First-principles data

Q: What does DFT (r2SCAN) give for BaTi4(PO4)6 (R-3)?
A: The rms displacement at 298 K (O, c) is 0.097 Å and the rms displacement at 298 K (O, perpendicular to c) is 0.100 Å.

Q: What does DFT (r2SCAN) give for orthorhombic Nd2SiO4Se (Pbcm)?
A: The strongest infrared line is 926 cm-1, the strongest infrared line's intensity is 1022 km/mol, the total infrared intensity is 6133 km/mol and the highest polar longitudinal frequency is 978 cm-1.

Q: What does r2SCAN+U give for tetragonal Rb2KNi2F7 (I4/mmm)?
A: The vibrational free energy (50 K) is 40 meV/atom, the vibrational free energy (100 K) is 37 meV/atom, the vibrational free energy (200 K) is 22 meV/atom, the vibrational free energy (298 K) is -3 meV/atom, the vibrational free energy (600 K) is -121 meV/atom and the vibrational free energy (1000 K) is -336 meV/atom.

Q: What does DFT (r2SCAN) give for cubic Sr3B2N4 (Pm-3m)?
A: The highest polar longitudinal frequency is 1764 cm-1.

Task: estimate the DFT (r2SCAN) result for Cs4Pa3O10 (I4/mmm) (at 300 K).
Answer: frequency below which heat is carried in 100 nm grains (50%) 86 cm-1 and frequency below which heat is carried in 100 nm grains (90%) 286 cm-1

Q: What does DFT (r2SCAN) give for orthorhombic BaSrSi (Pnma) (temperature: 600 K)?
A: The lattice thermal conductivity is 0.67 W/(m K), the isotopically pure lattice thermal conductivity is 0.67 W/(m K), the lattice thermal conductivity in 100 nm grains is 0.58 W/(m K), the lattice thermal diffusivity is 0.59 mm²/s, the isochoric heat capacity is 1.13 MJ/(m³ K) and the heat capacity weighted anharmonic linewidth percent of frequency is 6.6.

Task: estimate the HSE06 + SOC result for orthorhombic BiZnInS4 (Imma).
Answer: undoped Seebeck coefficient (900 K) -398 μV/K

Task: estimate the r2SCAN + SOC result for holes in Hf2ZrNiPd3As4 (Pm) (remark: The undoped crystal's own electrons and holes change the coefficient by 10 μV/K or more up to 10²⁰ per cm³ at 300 K, up to 10²¹ at 600 K and up to 10²¹ at 900 K, and the second set's often at heavier doping and lower temperature too. Those values, of which some even have their sign reversed, hang on the overlap, and on giving electrons and holes the same relaxation time. r2SCAN can close a real gap. HSE06 gives these bands no gap).
Answer: Seebeck coefficient at 600 K (doping 1e+18 per cm³) -3 μV/K, Seebeck coefficient at 600 K (doping 1e+19 per cm³) -2 μV/K, Seebeck coefficient at 600 K (doping 1e+20 per cm³) 4 μV/K and Seebeck coefficient at 600 K (doping 1e+21 per cm³) 35 μV/K